{"formula": "MnNiF4", "sg": "Cmmm", "case": "-1.6% uniaxial strain along [100]", "xc": "PBE+U", "max. atomic spin moment m_s [Bohr magnetons]": 4.685}